DFT results

1. MgZnBiSbN4 in Pc: MACE-MPA-0+D3(BJ) (machine-learned potential) (remark: doubtful: it relaxed to a cell whose proportions differ from the given one's by over 8%) E_f 0.0 eV per atom
2. Ca3 Ni2 S12 Sr5 in R32, No. 155: HSE06 E_f -1.6 eV per atom
3. C1 Hf1 N2 Ti2 in P-3m1, No. 164: HSE06 E_f -1.5 eV per atom
4. Ga5 N1 Sr6 in R-3c, No. 167: PBEsol E_f -0.5 eV per atom
5. NiPdIr4Si4 in C2/m: LDA (remark: doubtful: it includes the strain energy of another functional's geometry) E_f -0.5 eV per atom
6. Mg2SnSiP4 in I-4: vdW-DF-cx (remark: doubtful: it includes the strain energy of another functional's geometry) E_f -0.4 eV per atom
7. FeRu3Al12 in Amm2: SevenNet-0 (machine-learned potential) E_f -0.5 eV per atom
8. HfZrSSe3 in Cm, sheet, 1 layer: r2SCAN+D3(BJ) E_f -1.6 eV per atom
9. C1 Ga1 La3 in C2/m, No. 12: SevenNet-0 (machine-learned potential) (remark: doubtful: it relaxed to a cell whose proportions differ from the given one's by over 8%) E_f -0.3 eV per atom
10. CsRb3Pt2Bi4 in Amm2: SCAN+rVV10 (remark: doubtful: it includes the strain energy of another functional's geometry) E_f -0.4 eV per atom
11. Se4 V1 Zr1 in P2/m, No. 10: TM (remark: doubtful: it includes the strain energy of another functional's geometry) E_f -1.0 eV per atom
12. Ga4 Hg1 P4 Se1 in R3m, No. 160: r2SCAN E_f -0.4 eV per atom
13. Ag1 Au2 Nb1 in P4/mmm, No. 123: rMS-RPBEl (remark: doubtful: it includes the strain energy of another functional's geometry) E_f -0.2 eV per atom
14. Ge2 Pt1 Ru1 Zr2 in Pmc21, No. 26: r2SCAN E_f -0.9 eV per atom
15. B8 Co2 Mn1 Ni4 Pt1 in Cm, No. 8: PBEsol E_f -0.3 eV per atom
16. Ag1 Au6 Sn8 in R-3, No. 148: rev-vdW-DF2 (remark: doubtful: it includes the strain energy of another functional's geometry) E_f 0.0 eV per atom
17. Cu2 Y3 Zn4 in C2/m, No. 12: r2SCAN+SOC (remark: doubtful: it includes the strain energy of another functional's geometry) E_f -0.4 eV per atom
18. Fe2 O7 P2 in C2/m, No. 12: PBEsol E_f -1.8 eV per atom
19. Mg1 S1 Se2 Te3 Zn5 in Pm, No. 6: SevenNet-l3i5+D3(BJ) (machine-learned potential) E_f -0.6 eV per atom
20. Fe6 Mn1 Ni8 Pt1 in I4mm, No. 107: BEEF-vdW (remark: doubtful: it includes the strain energy of another functional's geometry) E_f 0.0 eV per atom
21. C8 Co1 Ru3 Sc4 in I-42m, No. 121: r2SCAN+rVV10 E_f -0.3 eV per atom
22. Ag1 Ga5 Mg4 in P4/mmm, No. 123: r2SCAN+SOC (remark: doubtful: it includes the strain energy of another functional's geometry) E_f -0.1 eV per atom
23. Ag2 Bi1 Mg2 Sb1 in Imma, No. 74: OFR2 (remark: doubtful: it includes the strain energy of another functional's geometry) E_f -0.2 eV per atom
24. SnBiSe3 in P21/m: r2SCAN+SOC (remark: doubtful: it includes the strain energy of another functional's geometry) E_f -0.3 eV per atom
25. Cu7 Ni5 in P3m1, No. 156: HSE06 (remark: doubtful: it includes the strain energy of another functional's geometry) E_f 0.0 eV per atom
26. In1 Mg1 Zr2 in I4/mmm, No. 139: PBEsol E_f -0.2 eV per atom
27. Zr7TiSi4 in Amm2: r2SCAN E_f -0.8 eV per atom
28. As4 Cd1 Pb1 Sn1 Zn1 in I-4, No. 82: PET-MAD-S 1.6 (machine-learned potential) E_f -0.1 eV per atom
29. Hf1 N8 Nb2 Ti5 in I4/mmm, No. 139: optB88-vdW (remark: doubtful: it includes the strain energy of another functional's geometry) E_f -1.8 eV per atom
30. Ga5 Ti5 Zn2 in C2/m, No. 12: SevenNet-l3i5 (machine-learned potential) E_f -0.4 eV per atom
31. Al4 Cd1 Ga4 Li3 Ti4 in Fmm2, No. 42: HSE06 E_f -0.3 eV per atom
32. Al8 As3 P5 in Cm, No. 8: HSE06 E_f -0.7 eV per atom